Calculated properties

pyrite-type PtSb2 in Pa-3 by r²SCAN → mass density 10.59 g/cm3, formation energy with respect to competing phases -183 meV/atom, E_coh 4.12 eV per atom, N(EF) 0.04 per eV per atom; vs expt.: density = 10.964 g/cm³ (300 K)
hexagonal Al3BC in P63/mmc by r²SCAN → mass density 2.86 g/cm3, formation energy with respect to competing phases 7 meV/atom, E_coh 5.11 eV per atom